Simulation summary

| Crystal | Space group | System | Theory | Remark | Result |
|---|---|---|---|---|---|
| InSb (indium antimonide) | - | Re_In | DD-RSH-CAM | an unsure finite-size correction; spin-orbit coupling matters here, and is left out; less sure for a partly filled d or f shell; this method missed its lab check | (+1/0) charge transition level above the VBM 0.15 eV; (+1/0) charge transition level below the CBM 0.29 eV |
| Cu (copper) | Fm-3m | ordered alloy with Cr substituting for 1 of 16 Cu atoms, neutral Cu15Cr cell of symmetry Im-3m, in tension along [110], other stresses relaxed | PBEsol | - | true stress σ at a tensile strain of 8.8% 5.28 GPa; true stress σ at a tensile strain of 10% 4.66 GPa |
| amorphous Ga2O3 | - | O atom (bonded to 3 Ga; 3.26 Å from the defect) at interstitial H (charge -1; as a hydroxyl; nearest metals Ga at 2.4 Å, Ga at 2.4 Å, Ga at 2.6 Å, Ga at 2.6 Å and Ga at 2.6 Å) | r²SCAN | such values missed their lab check; a learned potential made the glass; metals trap two of the electrons; includes a lasting rearrangement of the glass | electric quadrupole coupling constant C_Q of the O-17 nucleus 5.17 MHz; quadrupolar asymmetry parameter ηQ 0.25 |
| gaseous TiOI2 | - | name: diiodooxotitanium | binary-encounter-Bethe (BEB) theory on G0W0 levels//ωB97X-D3(BJ) | not checked against measurements | electron-impact TICS at 70 eV 15.5 Å²; electron-impact TICS at 100 eV 14.5 Å²; electron-impact TICS at 200 eV 11.0 Å²; electron-impact TICS at 500 eV 6.31 Å²; electron-impact TICS at 1000 eV 3.79 Å² |
| GaAs (gallium arsenide) | - | C_As–Ga_As, charge 0, spin 1/2, about Cs symmetry, nucleus: Ga with 4 As at 2.45 to 2.46 Å, 6.17 Å from the atom with the most spin, mean of 2 alike | HSE06 | probably depends on the cell's size; the isotropic part lacks core polarization | smallest-magnitude principal value of the ⁶⁹Ga hyperfine tensor 7.61 MHz; intermediate-magnitude principal value of the ⁶⁹Ga hyperfine tensor 8.36 MHz; largest-magnitude principal value of the ⁶⁹Ga hyperfine tensor 26.5 MHz |
| 4H-silicon carbide | - | Mg_Si–Sc_Si, 4H polytype, charge +1, spin 2, on the hexagonal site of Si and the quasi-cubic site of Si, about Cs symmetry, nucleus: Mg with 4 C at 2.09 to 2.15 Å, part of the defect, 5.08 Å from the atom with the most spin | r²SCAN on HSE06 geometries | the ground state is unsure; the isotropic part lacks core polarization | isotropic part of the ²⁵Mg hyperfine tensor 4.21 MHz; ²⁵Mg axial hyperfine parameter b (A∥ = a + 2b) 0.29 MHz |
| bare Ru(0001) | - | band of the rock of CH3 bonded to N (the highest in wavenumber of 3 such; one mode per cell) at the reacting site before the step NMe2* → NMe* + CH3* (earlier: NMe2 is adsorbed alone), 1.0 nm² cell | rev-vdW-DF2 | not checked against measurements | IR band intensity per simulation cell (electric field along the surface normal) 3.5 km/mol |
| protonolysis reaction SiH2Cl2(g) + HBr(g) → SiH2BrCl(g) + HCl(g) | - | - | CCSD(T)//ωB97X-D3(BJ) | the same calculation in ωB97M-V missed its lab check on activation energies; its basis overbinds saddles with such heavy atoms, so the barrier is probably too low | H(TS) − H(separated reactants) at 298 K on the singlet (S = 0) surface 149.9 kJ mol⁻¹ |
| Aurivillius-phase strontium bismuth tantalate | Cmc21 | Pt_Sr, with the pure elements as reservoirs | HSE06 | a hybrid suits this metal reservoir poorly; not checked against measurements | defect formation energy E^f for a mid-gap Fermi level 7.70 eV; stable charge state q at midgap EF 0.00 e; ΔEf(q = +2) with the Fermi energy at the VBM 5.03 eV; ΔEf(q = 0) with the Fermi energy at the VBM 7.70 eV; ΔEf(q = -2) with the Fermi energy at the VBM 13.73 eV |
| lone Pt adatom on stepped Ag(111) at the B step (triangular microfacet) | - | - | transition-state theory on PBEsol with r²SCAN+rVV10's prefactor | the same calculation in r2SCAN+rVV10 missed its lab check on barriers; the adatom is metastable, as it's lower once it enters or rearranges the surface | rate constant k(25 °C) per path for hops along the step's lower edge 430 s⁻¹; rate constant k(100 °C) per path for hops along the step's lower edge 36000 s⁻¹; rate constant k(250 °C) per path for hops along the step's lower edge 5.7e+06 s⁻¹; rate constant k(400 °C) per path for hops along the step's lower edge 9.5e+07 s⁻¹ |
| S replacing O near the interface of amorphous HfO2 on a single MoS2 layer | - | 0.9 Å into the amorphous HfO2 from interface 2, at a site bonded to 3 Hf | HSE06+D3(BJ) | one site in one model; this method missed its lab check | A_iso(33S) of the atom with the highest spin population, q = +3 45.7 MHz |
| TaC | Fm-3m | Sn on C's site | PBEsol on r²SCAN geometries | not checked against measurements | defect formation energy of dissolved Sn, carbon chemical potential from diamond, Sn from its bulk 8.35 eV |
| GaN(0001), with NH2 on three in four of the top Ga atoms and NH3 on the rest, after replacing 2.9 NH2 per nm² by Cl | - | reaction NH2(surface) + HCl(g) → Cl(surface) + NH3(g), 1.05 nm² cell | rev-vdW-DF2//r²SCAN+rVV10 | not checked against measurements; the polar slab has an unscreened field | avg. reaction energy, zero to current coverage -1.11 eV; average reaction energy from 1.0 per nm² to this coverage -1.02 eV |
| hexagonal VN (vanadium nitride) | P-6m2 | vacancy-mediated migration of Fe, on N's site, paired with a vacancy of N | optB86b-vdW on r²SCAN geometries | not checked against measurements | binding energy of the solute–vacancy pair (positive values mean binding) 1.48 eV |
| bilayer of SnSSe (Se-Sn-S from the bottom) on SnSSe (S-Sn-Se from the bottom) in AbC BcA stacking | - | sites lettered from the bottom, anions in capitals | rev-vdW-DF2 | not checked against measurements; sensitive to the choice of valence shells | E_rel (reference: AbC AbC stacking) 22.46 meV per unit cell; vertical separation between the closest atomic planes of neighboring layers 3.147 angstrom |
| hydroxylated (-111) surface of monoclinic HfO2 with 2.3 terminal and 2.3 bridging OH groups per nm² | - | C atom (in C4H10Ga; bonded to 3 H and C; 1.4 Å above the adsorbate-free surface's top heavy atom) of the adsorbed product of the step O-H* + GaEt3 → O-GaEt2* + C2H6, coverage 0.76 per nm² | PBEsol ΔSCF on r²SCAN+rVV10 geometries | not checked against measurements; the product may have lower forms | shift in carbon 1s binding energy from that of carbon bonded to 3 H and one C in gaseous triethylgallium (TEG) -0.62 eV |